{"compound": "β-Si3N4", "space_group": "P63/m", "system": "Mg on Si's site next to Ti on Si's site, charge -1, C1 symmetry", "method": "HSE06 at r2SCAN's lattice", "interatomic distance d_Mg–N from the defect Mg, averaged over 3 adjacent N atoms [Å]": 1.932}